When a neutral Pd vacancy (next to 4 In and 8 Pd) in Pd5AuIn2 (I4/mmm) (32-atom cell) is calculated with r²SCAN (remark: doubtful), the mean density of states in a window of roughly ±0.4 eV centred on E_F is 0.420 states/eV per atom.
When a neutral Si-on-Ga antisite (4-fold site) in BaGa3Si (I4mm) (45-atom cell) is calculated with r2SCAN+SOC, the mean density of states in a window of roughly ±0.4 eV centred on E_F is 0.253 states/eV per atom.
We ran vdW-DF3-opt2 on Sr_Ba in hexagonal BaMgAu (P-6m2) (1-in-8 replacement) and found that its mean density of states in a window of roughly ±0.4 eV centred on E_F is 0.747 states/eV per atom.
We ran r²SCAN on a neutral Ga interstitial in ScCu3Ga2 (P63/mmc) (36-atom cell) and found that its mean density of states in a window of roughly ±0.4 eV centred on E_F is 0.311 states/eV per atom.
When Ta_Zr (15-fold site) in hexagonal Zr5Ge3 (P63/mcm) (5% Ta doping) is calculated with HSE03, the mean density of states in a window of roughly ±0.4 eV centred on E_F is 0.459 states/eV per atom.
We ran PBEsol+SOC on Mg substituting for Mn in MnAu4Al2 (I4/mmm) (1 in 4) and found that its mean density of states in a window of roughly ±0.4 eV centred on E_F is 0.396 states/eV per atom, its total spin magnetic moment of the cell is 3.697 Bohr magnetons, its largest single-site spin moment (m_max) is 3.567 Bohr magnetons and its max. abs. orbital moment on a single atom is 0.022 Bohr magnetons.
When neutral Co_Ir in rhombohedral Hf4IrCo3 (R-3m) (32-atom supercell) is calculated with r²SCAN, the mean density of states in a window of roughly ±0.4 eV centred on E_F is 0.444 states/eV per atom, the electron spin polarization in an energy window around E_F is 66.33 %, the total spin magnetic moment of the cell is 14.97 Bohr magnetons and the largest single-site spin moment (m_max) is 1.541 Bohr magnetons.
We ran r²SCAN on neutral V_Nb (next to 12 Co, 1 Mo and 3 Nb) in trigonal Nb3MoCo8 (P3m1) (36-atom supercell) and found that its mean density of states in a window of roughly ±0.4 eV centred on E_F is 1.063 states/eV per atom, its electron spin polarization in an energy window around E_F is -29.00 %, its total spin magnetic moment of the cell is 43.03 Bohr magnetons and its largest single-site spin moment (m_max) is 1.834 Bohr magnetons.
We ran HISS on hexagonal Ta5MoN6 (P-6) and found that its mean density of states in a window of roughly ±0.4 eV centred on E_F is 0.204 states/eV per atom.
We ran TM on cubic NbFe2 (Fd-3m) and found that its mean density of states in a window of roughly ±0.4 eV centred on E_F is 1.144 states/eV per atom, its electron spin polarization in an energy window around E_F is -4.86 % and its largest single-site spin moment (m_max) is 1.433 Bohr magnetons.
When neutral B_i in monoclinic Sc4BiTe2Se (P2/m) (32-atom supercell) is calculated with HSE, the mean density of states in a window of roughly ±0.4 eV centred on E_F is 0.432 states/eV per atom.
We ran r2SCAN+rVV10 on Lu_Y in hexagonal Y3Ge5 (P-62c) (1-in-12 replacement) and found that its mean density of states in a window of roughly ±0.4 eV centred on E_F is 0.279 states/eV per atom.
When monoclinic Ir2CoPtGe4Si4 (P2/m) is calculated with mBEEF, the mean density of states in a window of roughly ±0.4 eV centred on E_F is 0.284 states/eV per atom and the mixing enthalpy with respect to R-3m IrPtGe2Si2 and R-3m IrCoGe2Si2 is 3.557 meV/atom.
We ran optB88-vdW on hexagonal IrAl3 (P63/mmc) and found that its mean density of states in a window of roughly ±0.4 eV centred on E_F is 0.224 states/eV per atom.
We ran HSE on Sb_Ta in trigonal Ta2N (ditantalum nitride) (P-31m) (1-in-18 replacement) and found that its mean density of states in a window of roughly ±0.4 eV centred on E_F is 0.297 states/eV per atom.
We ran GGA-PBEsol on neutral V_Mn in tetragonal Ti2MnPd9 (P4/mmm) (48-atom supercell) and found that its mean density of states in a window of roughly ±0.4 eV centred on E_F is 0.653 states/eV per atom, its electron spin polarization in an energy window around E_F is 9.66 %, its total spin magnetic moment of the cell is 12.26 Bohr magnetons and its largest single-site spin moment (m_max) is 3.946 Bohr magnetons.
We ran LDA on rhombohedral BaSr2Ru3O9 (R3m) and found that its mean density of states in a window of roughly ±0.4 eV centred on E_F is 0.595 states/eV per atom.
We ran MS-PBEl on Ga_Al (site 4 of 5) in trigonal Pt3NiAl5 (P3m1) (1-in-20 replacement) and found that its mean density of states in a window of roughly ±0.4 eV centred on E_F is 0.522 states/eV per atom.
We ran HSE12 on Mn substituting for Cu (site 1 of 4) in Mg3YCu8 (Cm) (1 in 24) and found that its mean density of states in a window of roughly ±0.4 eV centred on E_F is 0.358 states/eV per atom, its electron spin polarization in an energy window around E_F is 0.86 %, its total spin magnetic moment of the cell is 4.898 Bohr magnetons and its largest single-site spin moment (m_max) is 4.351 Bohr magnetons.
We ran LDA on a neutral Ca vacancy (site 2 of 2) in Ca4LaSe5 (I4/mmm) (30-atom cell) and found that its mean density of states in a window of roughly ±0.4 eV centred on E_F is 0.085 states/eV per atom.
When hexagonal Mo2Ir3Rh3 (P-6m2) is calculated with LDA, the mean density of states in a window of roughly ±0.4 eV centred on E_F is 0.739 states/eV per atom.
When neutral B_i in tetragonal BaNi2Ga2 (I4/mmm) (25-atom supercell) is calculated with HISS, the mean density of states in a window of roughly ±0.4 eV centred on E_F is 0.437 states/eV per atom.
When ScTa5Nb10C8 (P3m1) (middle pair) is calculated with HSE, the mean density of states in a window of roughly ±0.4 eV centred on E_F is 0.311 states/eV per atom.
We ran AM05 on neutral N_i in cubic HfWZn4 (F-43m) (24-atom supercell) and found that its mean density of states in a window of roughly ±0.4 eV centred on E_F is 0.426 states/eV per atom.
We ran GGA-PBEsol on Ge_C (site 2 of 4) in rhombohedral Ta4Nb3C7 (R-3m) (14.3% Ge doping) and found that its mean density of states in a window of roughly ±0.4 eV centred on E_F is 0.406 states/eV per atom.
When neutral C_i in tetragonal Ti5TaIn4 (P4/mmm) (40-atom supercell) is calculated with r²SCAN, the mean density of states in a window of roughly ±0.4 eV centred on E_F is 0.797 states/eV per atom.
We ran vdW-DF-C09 on monoclinic Ba4Ca4Zn3Cd (Cm) and found that its mean density of states in a window of roughly ±0.4 eV centred on E_F is 0.921 states/eV per atom.
When monoclinic PtPdV6SiGe3 (Pm) is calculated with HSE, the mean density of states in a window of roughly ±0.4 eV centred on E_F is 0.441 states/eV per atom.
When monoclinic Pt2Te3 (C2/m) is calculated with vdW-DF3-opt1, the mean density of states in a window of roughly ±0.4 eV centred on E_F is 0.360 states/eV per atom.
When W_Sc in cubic Sc4Ir7Ge6 (Im-3m) (1-in-8 replacement) is calculated with HISS, the mean density of states in a window of roughly ±0.4 eV centred on E_F is 0.296 states/eV per atom.
We ran HSE on Hf_Sc (next to 1 Cu and 7 Pd) in trigonal Sc3Pd2Cu (P-3m1) (1-in-18 replacement) and found that its mean density of states in a window of roughly ±0.4 eV centred on E_F is 0.532 states/eV per atom.
We ran mTASK on neutral Ti_Au in tetragonal Ti3Ru2Au (P4/mmm) (24-atom supercell) and found that its mean density of states in a window of roughly ±0.4 eV centred on E_F is 0.646 states/eV per atom.